Task: estimate the r²SCAN+SOC result for tin on the gallium site in GaCuPdIr (space group No. 216) (1 out of 8).
Answer: near-Fermi-level density of states (DOS, window half-width ≈ 0.4 eV) 0.364 states/eV per atom

Task: estimate the MGGAC result for cadmium on the manganese site (site 1 of 2) in CrMn4Se8 (space group No. 166) (1 out of 8).
Answer: near-Fermi-level density of states (DOS, window half-width ≈ 0.4 eV) 0.300 states/eV per atom, spin polarization near the Fermi level 99.41 %, net spin magnetic moment per cell 31 μ_B and largest on-site spin moment 4.372 μ_B

Q: What does HSE12 give for PdPt2 (space group No. 139)?
A: The near-Fermi-level density of states (DOS, window half-width ≈ 0.4 eV) is 1.010 states/eV per atom.

Task: estimate the DFT-r2SCAN result for vanadium on the titanium site (site 3 of 3) in Ru6NbTa2Ti3 (space group No. 42) (1 out of 6).
Answer: near-Fermi-level density of states (DOS, window half-width ≈ 0.4 eV) 0.927 states/eV per atom, spin polarization near the Fermi level 18.39 %, net spin magnetic moment per cell 2.784 μ_B and largest on-site spin moment 1.852 μ_B

Task: estimate the DFT-PBEsol result for a neutral gallium-site vacancy (site 3 of 3) in Ga4ZnPt3Y2 (space group No. 115) (supercell of 30 atoms).
Answer: near-Fermi-level density of states (DOS, window half-width ≈ 0.4 eV) 0.507 states/eV per atom

Q: What does DFT-r2SCAN give for BiLa6O12 (space group No. 148)?
A: The near-Fermi-level density of states (DOS, window half-width ≈ 0.4 eV) is 0.861 states/eV per atom.

Q: What does DFT-r2SCAN give for Sn2La5O12 (space group No. 12)?
A: The near-Fermi-level density of states (DOS, window half-width ≈ 0.4 eV) is 0.834 states/eV per atom.

Task: estimate the DFT-PBEsol result for WPd6Ga (space group P4/mmm).
Answer: near-Fermi-level density of states (DOS, window half-width ≈ 0.4 eV) 0.632 states/eV per atom

Q: What does vdW-DF-C09 give for a neutral tin-site vacancy in SnPdPtRh (space group No. 47) (supercell of 32 atoms)?
A: The near-Fermi-level density of states (DOS, window half-width ≈ 0.4 eV) is 0.915 states/eV per atom.

Task: estimate the DFT-r2SCAN result for Al4Mo2Sc (space group No. 139).
Answer: near-Fermi-level density of states (DOS, window half-width ≈ 0.4 eV) 0.451 states/eV per atom

Q: What does HISS give for a neutral molybdenum-site vacancy (site 4 of 4) in Mo7Ti (space group No. 123) (supercell of 32 atoms)?
A: The near-Fermi-level density of states (DOS, window half-width ≈ 0.4 eV) is 0.507 states/eV per atom.

Task: estimate the r²SCAN-L result for scandium on the tantalum site in TaS2 (space group No. 166) (1 out of 8).
Answer: near-Fermi-level density of states (DOS, window half-width ≈ 0.4 eV) 0.420 states/eV per atom

Q: What does DFT-HSE06 give for Al6Cu2RuW (space group No. 38)?
A: The near-Fermi-level density of states (DOS, window half-width ≈ 0.4 eV) is 0.352 states/eV per atom.

Task: estimate the rev-vdW-DF2 result for tin on the silicon site in RhRuMgSi (space group No. 216) (1 out of 8).
Answer: near-Fermi-level density of states (DOS, window half-width ≈ 0.4 eV) 0.390 states/eV per atom

Task: estimate the DFT-HSE06 result for tin on the zinc site in Zn3Pd2PtMg3 (space group No. 189) (1 out of 9).
Answer: near-Fermi-level density of states (DOS, window half-width ≈ 0.4 eV) 0.295 states/eV per atom

Q: What does DFT-PBEsol give for Ga substituting for Sn in La3Ir2PtSn3 (space group P31m) (1 in 9)?
A: The near-Fermi-level density of states (DOS, window half-width ≈ 0.4 eV) is 0.515 states/eV per atom.

Q: What does r²SCAN+SOC give for Y8C3NS4 (space group No. 166)?
A: The near-Fermi-level density of states (DOS, window half-width ≈ 0.4 eV) is 0.144 states/eV per atom.

Q: What does DFT-HSE06 give for VHf2N3 (space group No. 164) (remark: doubtful)?
A: The near-Fermi-level density of states (DOS, window half-width ≈ 0.4 eV) is 0.371 states/eV per atom.

Q: What does DFT-r2SCAN give for a neutral tin-site vacancy (site 2 of 2) in HgSn2MgTe4 (space group No. 10) (supercell of 32 atoms)?
A: The near-Fermi-level density of states (DOS, window half-width ≈ 0.4 eV) is 0.249 states/eV per atom.

Q: What does DFT-r2SCAN give for TiNiC (space group P-62m)?
A: The near-Fermi-level density of states (DOS, window half-width ≈ 0.4 eV) is 0.474 states/eV per atom.

Task: estimate the OFR2 result for antimony on the iridium site in B2 AlIr (space group No. 221) (1 out of 16).
Answer: near-Fermi-level density of states (DOS, window half-width ≈ 0.4 eV) 0.356 states/eV per atom

Q: What does r²SCAN+rVV10 give for a neutral tantalum-site vacancy (next to 3 Ag, 9 Co and 4 Ta) in AgCo7Ta4 (space group No. 166) (supercell of 36 atoms)?
A: The near-Fermi-level density of states (DOS, window half-width ≈ 0.4 eV) is 1.026 states/eV per atom, the spin polarization near the Fermi level is -6.47 %, the net spin magnetic moment per cell is 33.98 μ_B and the largest on-site spin moment is 1.704 μ_B.

Q: What does DFT-HSE06 give for a neutral In vacancy in NaIn3 (space group Pm-3m) (32-atom cell)?
A: The near-Fermi-level density of states (DOS, window half-width ≈ 0.4 eV) is 0.354 states/eV per atom.

Task: estimate the DFT-PBEsol result for Mn4NbTi (space group No. 164).
Answer: near-Fermi-level density of states (DOS, window half-width ≈ 0.4 eV) 1.390 states/eV per atom, GH 68.66 GPa, isotropic Young's modulus in the Voigt–Reuss–Hill (VRH) scheme 188.9 GPa, elastic constant C11 343.8 GPa, elastic constant C12 228.5 GPa and elastic constant C13 186.9 GPa

Task: estimate the DFT-r2SCAN result for Sc substituting for Y in Ba2YMoO6 (space group Fm-3m) (1 in 4).
Answer: near-Fermi-level density of states (DOS, window half-width ≈ 0.4 eV) 0.383 states/eV per atom

Task: estimate the optB88-vdW result for ReMoS3Te (space group No. 6).
Answer: near-Fermi-level density of states (DOS, window half-width ≈ 0.4 eV) 0.472 states/eV per atom

Task: estimate the WC result for Rh2Mg (space group No. 227).
Answer: near-Fermi-level density of states (DOS, window half-width ≈ 0.4 eV) 1.059 states/eV per atom

Q: What does HSE03 give for a neutral silver-site vacancy (site 5 of 7) in Al3Ag7 (space group No. 1) (supercell of 30 atoms)?
A: The near-Fermi-level density of states (DOS, window half-width ≈ 0.4 eV) is 0.252 states/eV per atom.

Q: What does rev-vdW-DF2 give for In2Te3 (space group C2/m)?
A: The near-Fermi-level density of states (DOS, window half-width ≈ 0.4 eV) is 0.394 states/eV per atom.

Q: What does DFT-PBEsol give for Al4Ni5CoTa2 (space group No. 139) (remark: doubtful: the average over energy may be far from the value at the Fermi level itself, and can even change the other way)?
A: The near-Fermi-level density of states (DOS, window half-width ≈ 0.4 eV) is 0.687 states/eV per atom.

Task: estimate the DFT-r2SCAN result for Ga7CuBa2 (space group No. 21).
Answer: near-Fermi-level density of states (DOS, window half-width ≈ 0.4 eV) 0.337 states/eV per atom

Task: estimate the DFT-HSE06 result for a neutral palladium-on-platinum antisite defect (site 2 of 4) in AuPd2Pt9 (space group No. 123) (supercell of 24 atoms).
Answer: near-Fermi-level density of states (DOS, window half-width ≈ 0.4 eV) 1.051 states/eV per atom